DFT results

Within HSE06-D3(BJ)//r2SCAN+rVV10, the reaction C2H5* + H* → C2H6(g) (recombinative desorption) at two neighbouring top atoms (Ga-C2H5 and Ga-H) on H/GaN(0001), with the reaction site excluded from the H coverage (0.75 ML H coverage, 1.05 nm² surface cell) (remark: not checked against measurements) is found to have a reaction energy with products at infinite separation of 2.37 eV, a ΔE_rxn (adsorbed products, before desorption) of 2.01 eV and an E_des of the gaseous product of 0.36 eV.
the reaction CHNH2* → NH2* + CH* on Si/Ti-terminated C54-TiSi2(131) (axes a < b < c) was studied in optB88-vdW//rev-vdW-DF2 (remark: not checked against measurements), where its ΔE_rxn (species adsorbed separately) equals -0.81 eV.
Within RPBE//r2SCAN+rVV10, the reaction Ru(dmbd)(CO)3 → Ru(dmbd)(CO)2* + CO* (dissociative adsorption; dmbd = 2,3-dimethylbutadiene) on uncovered TiN(100) surface (periodic surface cell, 1.16 nm²) (remark: not checked against measurements; a further reaction gives a lower product) is found to have an energy of reaction, from isolated reactants to product of 1.25 eV.
Within rev-vdW-DF2//r2SCAN+rVV10, the reaction HfCpCl3 → Hf(C5H5)Cl2* + Cl* (HfCpCl3 = trichloro(cyclopentadienyl)hafnium) at a full inhibitor layer of butanethiol (bound by BuSH → C4H9S* + ½ H2; 5.7 per nm²), less one molecule per cell, on pristine Ru(0001) (simulation cell cross-section 1.57 nm²) (remark: not checked against measurements; the inhibitors move aside, over an unknown barrier) is found to have a reaction energy before product desorption, relative to the separated reactants of 0.24 eV.
*(CH3)2NNH2 → *CH3N(CH2)NH2 + *H over Ir(111) was studied in RPBE//rev-vdW-DF2 (remark: not checked against measurements), where its ΔE_rxn (species adsorbed separately) equals -0.29 eV.
the reaction Co(tmeda)Cl2* → Co(CH3N(CH2)CH2CH2N(CH3)CH3)Cl2* + H* on Si-terminated CoSi2(111) (tmeda: tetramethylethylenediamine) was studied in r2SCAN+rVV10//rev-vdW-DF2 (remark: this method puts whole depositions too far uphill), where its ΔE_rxn (species adsorbed separately) equals 0.05 eV.
the Zn(C2H5)F* fragmentation step giving ZnF* + C2H5* on an W(110) slab was studied in rev-vdW-DF2 (remark: this method puts whole depositions too far uphill; an adsorbate has partly split), where its ΔE_rxn (species adsorbed separately) equals -0.63 eV.
the surface reaction HCOOH_ads → CHOH_ads + O_ads on Mo(110) with 7.1 × 10¹⁴ cm⁻² of preadsorbed F (cell cross-section 1.12 nm^2) was studied in RPBE//rev-vdW-DF2 (remark: not checked against measurements; the layer rearranges into a higher form than its reference, and a lower one may exist), where its ΔE_rxn (species adsorbed separately) equals -0.58 eV.
Within optB88-vdW//rev-vdW-DF2, AlCl* -> Al* + Cl* on Al/Ir-terminated IrAl (110) (remark: this method puts whole depositions too far uphill) is found to have a ΔE_rxn (species adsorbed separately) of 1.08 eV.
The reaction Ru(tmm)(CO)3 → Ru(tmm)(CO)2* + CO (Ru(tmm)(CO)3 = tricarbonyl(trimethylenemethane)ruthenium) at a full inhibitor layer of butanal (bound by butanal → C4H8O*; 0.9 per nm²) on amorphous Si3N4 with 4.3 NH2 and 4.3 NH per nm² (1.16 nm² cell) was studied in ωB97M-V//r2SCAN+rVV10 (remark: not checked against measurements; its edge-sharing tetrahedra may be unusually reactive; one patch of a glass that a learned potential made; the slab has a lower form), where its reaction energy before product desorption, relative to the separated reactants equals -0.31 eV and its overall reaction energy, separated reactants to separated products equals 0.08 eV.
Within optB88-vdW//rev-vdW-DF2, TaF* → Ta* + F* on Al-terminated Al3Ta(110) (remark: this method puts whole depositions too far uphill) is found to have a ΔE_rxn (species adsorbed separately) of 0.62 eV.
the SiHCl2_ads → SiCl2_ads + H_ads step on the Ru/Si-terminated surface of CsCl-type RuSi(110) was studied in optB88-vdW//rev-vdW-DF2 (remark: not checked against measurements), where its ΔE_rxn (species adsorbed separately) equals 0.14 eV.